Cr2FeV in F-43m by DFT-r2SCAN => site moments (V) -1.54 μB, site moments (Fe) 2.86 μB
Br6CuRh in C2/m by r2SCAN+rVV10 => magnetic moment 0.00 μB per atom
Na5Sn3Tl in P21/c by r2SCAN shifted to the HSE06 gap + spin-orbit coupling => calculated onset above band gap 0.19 eV, onset of direct absorption at 10 per μm 1.08 eV, direct absorption at 589 nm 64 per μm, efficiency of an ideal solar cell 0.5 μm thick by direct absorption 11.7 %
C15H14N2OS in P-1 by r2SCAN+rVV10 => electron density of states mass 5.7 m_e, effective density of conduction states at 300 K 3.4e+20 per cm³, distance to the next conduction band 0.11 eV, hole mass 30 m_e, hole density of states mass 14 m_e, effective density of valence states at 300 K 1.4e+21 per cm³